Calculated properties

Compound & Space group & Case & Method & Remark & Result \\
\hline
Na2TlInS4 & No. 10 & cadmium incorporated on the thallium sublattice, 1 out of 4 & DFT-r2SCAN & - & total spin moment per cell 1 Bohr magnetons; largest on-site spin moment 0.096 Bohr magnetons \\
Ga3P2As & No. 9 & - & DFT-HSE06 & - & V/N 21.2 Å³ per atom \\
Cu3ZnAl2 & No. 74 & neutral copper-site vacancy (14-fold site), supercell size: 24 atoms & HSE03 & - & DOS within ~0.4 eV of EF 0.160 states/eV per atom \\
Cu2CdGeS3Te & No. 8 & - & PET-OMAD-S+D3(BJ) (machine-learned potential) & - & formation energy -0.36 eV/atom \\
TiSnPt2Se8 & No. 8 & 2D slab, 2-layer & mBEEF & - & electron affinity 4.98 eV \\
Mo12CoIr3 & No. 202 & - & PET-OMat-S (machine-learned potential) & - & polycrystalline shear wave velocity 2.623 km s⁻¹; ΘD (elastic) 354.5 K \\
ordered Sn0.125Ge0.875 & No. 115 & neutral tin antisite on the germanium site (site 1 of 4), 32-atom supercell, Sn-rich conditions & DFT-HSE06 & doubtful: it includes the strain energy of another functional's geometry & E_form 0.20 eV \\
CaLaZn & No. 107 & - & DFT-r2SCAN & - & lattice parameter a 3.662 Å; c-axis lattice parameter 13.70 Å \\
(11-20) ZrFeSb surface & No. 186 & 6.5-Å-thick slab & DFT-HSE06 & doubtful & E_vac − EF 3.87 eV \\
(11-20) Sr2AuN surface & No. 166 & 3.8-Å-thick slab & HISS & - & theoretical lowest direct bandgap 1.707 eV \\
(001) LaFeAl4 surface & No. 51 & 6.9-Å-thick slab & AM05 & - & E_vac − EF 2.62 eV \\
(110) V3Cr5 surface & No. 123 & 4.0-Å-thick slab & HISS & - & E_vac − EF 4.60 eV \\